MoOBr4 → MoBr4 + O (gas phase) was studied in B2GP-PLYP-D3(BJ)//ωB97X-D3(BJ) (remark: not checked against measurements), where its bond dissociation energy at 0 K equals 4.99 eV.

Within ωB97M-V//ωB97X-D3(BJ), the gas-phase dissociation InEtCl → InEt + Cl (remark: not checked against measurements) is found to have a bond dissociation energy at 0 K of 2.90 eV.

the gas-phase dissociation RuF2 → RuF + F was studied in CCSD(T)//ωB97X-D3(BJ) (remark: not checked against measurements), where its bond dissociation energy at 0 K equals 5.34 eV.

Within ωB97M-V//ωB97X-D3(BJ), the gas-phase dissociation CHBr → CBr + H (remark: not checked against measurements; a ground state's spin is unsure) is found to have a bond dissociation energy at 0 K of 3.45 eV.